DFT results

Task: estimate the PBEsol on HSE06 geometries result for interstitial H (charge +1; 3.2 Å into the amorphous In3GaZn2O8 from the interface; nearest its centre are H at 0.0 Å, O at 1.0 Å and O at 1.6 Å) in a stack of amorphous In3GaZn2O8 with an amorphous HfO2 overlayer (remark: atoms' shifts narrowly missed their lab check; one small model of the interface).
Answer: initial-state In 3d binding-energy shift caused by the defect (one atom 2.8 Å from the defect's centre) 0.24 eV, initial-state O 1s binding-energy shift caused by the defect (one atom 2.9 Å from the defect's centre) 0.25 eV, initial-state O 1s binding-energy shift caused by the defect (one atom 3.0 Å from the defect's centre) 0.13 eV, initial-state In 3d binding-energy shift caused by the defect (one atom 3.0 Å from the defect's centre) 0.19 eV, initial-state O 1s binding-energy shift caused by the defect (one atom 3.1 Å from the defect's centre) 0.16 eV and initial-state Hf 4f binding-energy shift caused by the defect (one atom 3.3 Å from the defect's centre) 0.14 eV